{"formula": "trigonal Cd2OBr2", "sg": "P-3m1", "xc": "r²SCAN+rVV10", "formation energy [eV/atom]": -1.02}
{"formula": "monoclinic Na5C2H3Cl5", "sg": "P2/m", "xc": "r²SCAN", "formation energy [eV/atom]": -1.42}
{"formula": "Rb2ScInO4", "sg": "P2/m", "xc": "r²SCAN", "formation energy [eV/atom]": -2.31}
{"formula": "rhombohedral MoO3", "sg": "R3c", "xc": "r²SCAN+rVV10", "formation energy [eV/atom]": -2.08, "experimental value": "MoO3 (molybdite, Pnma): formation enthalpy = -745.2 kJ/mol (298.15 K)"}
{"formula": "tetragonal Hf4Rh4Hg3", "sg": "I4mm", "xc": "r²SCAN+rVV10", "formation energy [eV/atom]": -0.59}
{"formula": "elpasolite Cs2LiYCl6", "sg": "Fm-3m", "xc": "r²SCAN+rVV10", "formation energy [eV/atom]": -2.54}
{"formula": "tetragonal PbTeO3", "sg": "P41", "xc": "r²SCAN", "formation energy [eV/atom]": -1.22}
{"formula": "trigonal LiTi2S4", "sg": "P-3m1", "xc": "vdW-DF-cx", "formation energy [eV/atom]": -1.49}